With MACE-MPA-0 (machine-learned potential), we obtain for Ni2PdCo (P3m1) an elastic constant C44 of 68.22 GPa, a Poisson's ratio (Hill average) of 0.316, a longitudinal speed of sound in a polycrystal of 5.618 km/s, a transverse speed of sound in a polycrystal of 2.912 km/s and an elastic Debye temperature of 421.0 K. Calculations on TiNb2Ge2 (P4/mbm) with SevenNet-0 (machine-learned potential) yield an elastic constant C44 of 42.17 GPa, a highest zone-centre vibration of the computed cell of 255.7 cm⁻¹, a Poisson's ratio (Hill average) of 0.382, a longitudinal speed of sound in a polycrystal of 5.351 km/s, a transverse speed of sound in a polycrystal of 2.342 km/s and an elastic Debye temperature of 305.8 K. With PET-MAD-S 1.6 (machine-learned potential), we obtain for WSi4C5 (R3m) an elastic constant C44 of 116.9 GPa and a Poisson's ratio (Hill average) of 0.230. With HSE12s, we obtain for Hf2YBa3O9 (P-3m1) an elastic constant C44 of 96.20 GPa and a Poisson's ratio (Hill average) of 0.265.